| compound | space group | case | functional | result |
|---|---|---|---|---|
| tetragonal SrCuO<sub>2</sub> | - | at 600 K | DFT-r2SCAN | κ<sub>ph</sub> 4.6 W/(m K); κ<sub>lat</sub> without phonon-isotope scattering 4.6 W/(m K); κ<sub>ph</sub> with boundary scattering for 100 nm grains 3.7 W/(m K); lattice thermal diffusivity (D<sub>lat</sub>) 1.5 mm²/s; C<sub>V</sub>/V 3.02 MJ/(m³ K); heat-capacity-weighted anharmonic linewidth (% of frequency) 5.6 |
| Al<sub>2</sub>GeO<sub>5</sub> | Cmcm, #63 | at 300 K | DFT-r2SCAN | lattice contribution to the thermal conductivity parallel to a 9.9 W/(m K); b-axis lattice thermal conductivity 10 W/(m K); c-axis phonon thermal conductivity k<sub>ph</sub> 9.9 W/(m K) |
| Mg<sub>5</sub>NiO<sub>6</sub> | C2/m, #12 | at 600 K | r2SCAN+U | κ<sub>ph</sub> 12 W/(m K); κ<sub>lat</sub> without phonon-isotope scattering 13 W/(m K); κ<sub>ph</sub> with boundary scattering for 100 nm grains 8.3 W/(m K); lattice thermal diffusivity (D<sub>lat</sub>) 3.0 mm²/s; C<sub>V</sub>/V 4.14 MJ/(m³ K); heat-capacity-weighted anharmonic linewidth (% of frequency) 2.2 |
| SrB<sub>2</sub>O<sub>4</sub> | P2<sub>1</sub>/c, #14 | at 600 K | DFT-r2SCAN | lattice contribution to the thermal conductivity parallel to a 3.1 W/(m K); b-axis lattice thermal conductivity 4.6 W/(m K); c-axis phonon thermal conductivity k<sub>ph</sub> 6.0 W/(m K) |
| Ba<sub>2</sub>Si | Pnma, #62 | at 600 K | DFT-r2SCAN | κ<sub>ph</sub> 0.56 W/(m K); κ<sub>lat</sub> without phonon-isotope scattering 0.57 W/(m K); κ<sub>ph</sub> with boundary scattering for 100 nm grains 0.50 W/(m K); lattice thermal diffusivity (D<sub>lat</sub>) 0.53 mm²/s; C<sub>V</sub>/V 1.07 MJ/(m³ K); heat-capacity-weighted anharmonic linewidth (% of frequency) 5.9 |
| BiAlIrO<sub>6</sub> | P-31c, #163 | at 300 K | DFT-r2SCAN | κ<sub>ph</sub> 4.5 W/(m K); κ<sub>lat</sub> without phonon-isotope scattering 4.6 W/(m K); κ<sub>ph</sub> with boundary scattering for 100 nm grains 3.5 W/(m K); lattice thermal diffusivity (D<sub>lat</sub>) 1.8 mm²/s; C<sub>V</sub>/V 2.56 MJ/(m³ K); heat-capacity-weighted anharmonic linewidth (% of frequency) 1.4 |
| ScIn2VO6 | R3 | at 300 K | r2SCAN+U | κ<sub>ph</sub> 6.3 W/(m K); κ<sub>lat</sub> without phonon-isotope scattering 6.3 W/(m K); κ<sub>ph</sub> with boundary scattering for 100 nm grains 4.2 W/(m K); lattice thermal diffusivity (D<sub>lat</sub>) 2.3 mm²/s; C<sub>V</sub>/V 2.76 MJ/(m³ K); heat-capacity-weighted anharmonic linewidth (% of frequency) 2.7 |
| LaMg<sub>2</sub>TaN<sub>4</sub> | Pmn2<sub>1</sub>, #31 | at 300 K | DFT-r2SCAN | lattice contribution to the thermal conductivity parallel to a 13 W/(m K); b-axis lattice thermal conductivity 5.6 W/(m K); c-axis phonon thermal conductivity k<sub>ph</sub> 8.3 W/(m K) |